Formula	Functional	Remark	Highest occupied state energy referenced to the bulk valence-band maximum [eV]	Lowest unoccupied state relative to the bulk CB minimum [eV]
Σ33 (441)[1-10] symmetric tilt grain boundary in rock-salt MgO	DFT-r2SCAN	from thin grains and few k-points, so it can be tenths of an eV off	1.05	-1.20
(401) symmetric tilt boundary about the [010] axis in rutile-phase SnO2	DFT-PBEsol	from thin grains and few k-points, so it can be tenths of an eV off; the two grains' band edges are offset, which narrows the gap; a lower structure may exist	0.36	0.03